Simulation summary

[HSE06] Ge3H12AlN (No. 160) (remark: doubtful): mean electron mass = 1.18 m_e
[r2SCAN+rVV10] RhSeBr (No. 156), with the lattice vectors of RhTeBr: bulk modulus = 14 GPa